First-principles data

Task: estimate the MACE-MPA-0 (machine-learned potential) result for Ba5In [No. 123] (biaxially strained by +1.2% in the (100) plane).
Answer: frequency of the lowest Γ-point optical mode (negative values denote imaginary frequencies) 25.12 cm-1